Computed values

silicon carbodiimide nitride (Si<sub>2</sub>CN<sub>4</sub>) [Aea2, no. 41], strontium-on-carbon substitution (SrC) by DD-RSH-CAM (remark: this charge state isn't settled) => distance from the Sr atom to its nearest neighbour, N (charge +4) 2.59 Å, displacement of the Sr atom from the lattice site (charge +4) 3.11 Å, distance from the Sr atom to its nearest neighbour, N (charge +3) 2.60 Å, displacement of the Sr atom from the lattice site (charge +3) 2.51 Å, distance from the Sr atom to its nearest neighbour, N (charge +2) 2.58 Å, displacement of the Sr atom from the lattice site (charge +2) 2.30 Å